{"formula": "Sr2ZnMoO6", "sg": "I4/m", "case": "(101) surface, ending in half a plane of Zn over O", "xc": "DFT-r2SCAN", "energy of filled surface states above the top of the valence band [eV]": 0.15, "average surface stress (fxx + fyy)/2 (positive in tension) [N/m]": -1.2}
{"formula": "F6Ga2Mg", "sg": "C2/c", "case": "(31-1) surface, top layer half a layer of F, then F, half a layer of F and F, from the bulk band edges", "xc": "DFT-HSE06", "ionization potential [eV]": 8.94}